Calculated properties

[HSE06+D3] ZnAsS3 in C2/m, monoclinic, (001)-plane biaxial strain: +1.5%: minimum optical phonon frequency ω_min at the Γ point (imaginary modes negative) = 49.48 cm-1
[GGA-PBEsol] HfV2SiC4 in P3m1, trigonal (remark: without LO-TO splitting): highest Γ-point phonon frequency = 707 cm-1
[rev-vdW-DF2] Cs3Ag2Cl2Br3 in I4/mmm, tetragonal, uniaxial [110] strain of -2%: elastic strain energy = 1.675 meV atom⁻¹, applied uniaxial stress (σ > 0 for tension) = -0.738 GPa
[PET-OMAD-S (machine-learned potential)] InAlPBi in P2221: GH = 21.69 GPa, polycrystalline Young's modulus (Hill) = 56.97 GPa, ν (Hill average) = 0.313, longitudinal sound speed in the polycrystalline material = 3.762 km/s, aggregate shear-wave velocity VS = 1.961 km/s, ΘD (elastic) = 214.9 K
[DSH+SOC] La3LuO6 in P3m1: calculated minimum vertical band gap = 6.583 eV
[GGA-PBEsol] chalcopyrite zinc tin diarsenide in I-42d, tetragonal, (001)-plane biaxial strain: +1% (remark: without LO-TO splitting): highest Γ-point phonon frequency = 233 cm-1
[MVS] PSCl in P3m1, trigonal: effective mass of electrons = 1.08 mₑ
[PET-OMat-S (machine-learned potential)] Rh5Cu in P4/mmm, tetragonal, P = 16 GPa: volume per atom = 12.9 A^3/atom
[r²SCAN] GeSiC in P3m1, trigonal, P = 9 GPa: DOS near EF (about ±0.2 eV) = 0.174 states/eV per atom
[HSE03] Ba2SrSiO5 in I4/mcm (remark: doubtful: it includes the strain energy of another functional's geometry): ΔE_mix vs. I4/mcm Ba3SiO5 and I4/mcm Sr3SiO5 = 54.55 meV atom⁻¹
[DFT-LDA] MnAl in Pm-3m: calculated Eg = 0.00 eV
[GGA-PBEsol] SnPbAuBr7 in P1: aggregate shear-wave velocity VS = 1.171 km/s, ΘD (elastic) = 123.4 K
[rigid-ion Morse (force field)] Ca3Ni2O5 in Immm, orthorhombic (remark: doubtful: it relaxed to a cell whose proportions differ from the given one's by over 8%; without LO-TO splitting): highest Γ-point phonon frequency = 708 cm-1
[GGA-PBEsol] Mg2Cd4S3Se3 in P3m1, trigonal, (0001)-plane biaxial strain: +1%: minimum optical phonon frequency ω_min at the Γ point (imaginary modes negative) = 24.06 cm-1
[GGA-PBEsol] La4Cu3Ge in Pmm2, orthorhombic, (001)-plane biaxial strain: +2.4%: DOS near EF (about ±0.2 eV) = 1.108 states/eV per atom, elastic strain energy = 2.463 meV atom⁻¹, mean biaxial stress (tension positive) = 0.631 GPa
[SCAN] InBiS2 in P2/c (remark: doubtful: it includes the strain energy of another functional's geometry): E_f = -0.49 eV atom⁻¹
[MACE-MPA-0 (machine-learned potential)] Cu3In in I4/mmm, tetragonal: E_f = 0.02 eV atom⁻¹
[PET-MAD-S 1.6 (machine-learned potential)] CaAuAs in P63mc (remark: doubtful): incompressibility = 62 GPa
[r²SCAN] TaCo5 in Cmmm, orthorhombic, cell parameters taken from TaRh5 (remark: without LO-TO splitting): highest Γ-point phonon frequency = 175 cm-1
[PET-OMAD-S (machine-learned potential)] K2CdSiSe4 in I-42m, tetragonal (remark: doubtful: the cell is unstable against strain in DFT): C11 = 32.07 GPa, C12 = 29.09 GPa, C13 = 21.29 GPa, C33 = 62.99 GPa, C44 = -21.78 GPa
[GGA-PBEsol] Ga2BNAs2 in Cm: volume per atom = 15.6 A^3/atom
[r²SCAN] moganite (SiO2) in C2/c, -1.5% biaxial strain in the (100) plane: a = 13.76 Å, b-axis lattice constant = 4.794 Å, cell parameter along the c axis = 8.583 Å, density ρ = 2.703 g/cm³, average nearest-neighbor distance ⟨dNN⟩ = 1.611 Å, shortest O–X distance (X in the first shell) = 1.611 Å [lab value: unstrained SiO2 (hexagonal): density 2650 kg/m³, or 2.65 g/cm³ (298 K)]
[DFT-LDA] half-Heusler TiIrAs in F-43m: incompressibility = 197 GPa
[PET-MAD-S 1.6 (machine-learned potential)] Ca3La3AsP2S3 in Cm, monoclinic: incompressibility = 56 GPa